Computed values

Within HSEsol, the (001) surface plane of Cu2LaNi (P-1, No. 2) (d_slab = 12.0 Å) is found to have a calculated band gap of 0.00 eV.
Within r2SCAN+D3(BJ), the (100) surface of AgGaS2 (Pmn21) (7.8 Å film) is found to have a calculated band gap of 1.86 eV. Experiment gives bulk AgGaS2 (I-42d) a band gap of 2.76 eV (298 K).
Within HSEsol, the (001) surface plane of manganese monoboride (Cmcm, No. 63) (d_slab = 4.4 Å) is found to have a calculated band gap of 0.00 eV. In experiments on bulk MnB (Pnma), the band gap is 0 eV (a metal, no gap).
The (010) surface of YScO4 (Cm) (8.9 Å film) was studied in HISS, where its calculated band gap equals 4.63 eV.
Within DFT-PBEsol, the (010) surface plane of La2NiSn4 (Amm2, No. 38) (d_slab = 6.8 Å) is found to have a calculated band gap of 0.00 eV.
Within HISS, the (11-20) surface of Hf4GeC2Bi (P-6m2) (6.7 Å film) is found to have a calculated band gap of 0.00 eV.
Within HSEsol, the (110) surface plane of Ba3Mg2Zn (P4/mmm, No. 123) (d_slab = 11.6 Å) is found to have a calculated band gap of 0.00 eV.
The (11-20) surface of NaBeP (P-6m2) (9.1 Å film) was studied in DFT-HSE06, where its calculated band gap equals 1.19 eV.
CoNbSi2Ta (Imm2, No. 44) was studied in mBEEF, where its calculated band gap equals 0.00 eV.
A thin film exposing the (100) face of MgRh2Zn2 (about 14 Å thick, orientation given in the ordered crystal's axes, with cadmium in place of the outermost zinc) was studied in DFT-HSE06, where its calculated band gap equals 0.00 eV.
Within DFT-HSE06, the (110) surface plane of Hf4RuZn3 (P4/mmm, No. 123) (d_slab = 4.6 Å) is found to have a calculated band gap of 0.00 eV.
The (100) surface plane of BrHORb2 (P2_1/m, No. 11) (d_slab = 13.1 Å) was studied in HISS, where its calculated band gap equals 5.25 eV.
Within DFT-HSE06, Fe2Co5Si (Pbam) is found to have a calculated band gap of 0.00 eV.
Within DFT-PBEsol, Ta5Au (Cmmm) is found to have a calculated band gap of 0.00 eV.
The (010) surface plane of Ge6Mo2W (Immm, No. 71) (d_slab = 8.2 Å) was studied in optB88-vdW, where its calculated band gap equals 0.00 eV.
Within MS-B86bl, the (0001) surface of HfSi2 (P6222) (11.3 Å film) is found to have a calculated band gap of 0.00 eV. As measured, bulk HfSi2 (Cmcm) has a band gap of 0 eV (metallic, no gap).